| crystal | space group | theory | E_form [eV atom⁻¹] |
|---|---|---|---|
| MnUSe4 | P2/m | r²SCAN+rVV10 | -1.02 |
| MgPuN₂ | #12 | DFT (r2SCAN) | -1.25 |
| C₈H₈N₂OS | #2 | r²SCAN+rVV10 | -0.14 |
| Ba3S4Br2 | C2/c | r²SCAN+rVV10 | -1.98 |
| Y₃PdGa₁₂ | #123 | DFT (r2SCAN) | -0.44 |
| Sc6SiAs2Se3 | C2/m | DFT (r2SCAN) | -1.63 |
| SrRuGa₄ | #51 | DFT (r2SCAN) | -0.42 |
| Cs2CuVS4 | Fddd | r²SCAN+rVV10 | -1.25 |
| C14H14N6O | Cc | r²SCAN+rVV10 | 0.09 |
| AgBiO₂ | #11 | r²SCAN+rVV10 | -0.86 |
| K₂HgUCl₆ | #146 | r²SCAN+U | -1.94 |
| PbIrBr₆ | #12 | r²SCAN+rVV10 | -0.51 |
| KSnI₂Br | #11 | r²SCAN+rVV10 | -1.06 |
| Tl3PuSb2Te6 | C2/m | r²SCAN+rVV10 | -0.50 |
| LuPtIn | #189 | DFT (r2SCAN) | -1.09 |
| Zr2Ni3Sn2 | R3m | DFT (r2SCAN) | -0.57 |